Computed values

1. bixbyite In₂O₃ in Ia3̄, Ca_{In}, +1 charge state, on the C2 indium site: r2SCAN meta-GGA distance from Ca to O (the 4 nearest O) 2.25 Å, stretching force constant between Ca and O (the 4 nearest O) 5.1 eV/Å², distance from Ca to O (the 5th to 6th nearest O) 2.28 Å, stretching force constant between Ca and O (the 5th to 6th nearest O) 3.9 eV/Å²